Computed values

We ran r2SCAN on the CaCuAs (0001) surface in P63/mmc (terminated by a half-occupied layer of Ca over CuAs) (remark: The ionisation energy lies outside the usual range, so it may be wrong) and found that its average surface stress (f_xx + f_yy)/2 (positive in tension) is 0.0 N/m.
We ran r²SCAN with HSE06 band edges on the F_{O} defect in CaGe(BO3)2 in R-3 and found that its (+/−) charge transition level above the VBM is 4.82 eV and its (+/−) charge transition level below the CBM is 1.88 eV.
When the (010) surface of Ba3Mg2Sb4 in C2/m (ending in Ba3Mg2Sb4 over Ba3Mg2Sb4) is calculated with r²SCAN+rVV10, the displacement of surface magnesium atoms away from the middle of the slab is -0.16 Å.
When the Rb2Pt(CN)4 (001) surface in Imma (terminated by 2 N over a half-occupied layer of Rb and 2 C, from the bulk band edges) is calculated with HSE06, the VBM depth below vacuum is 6.97 eV.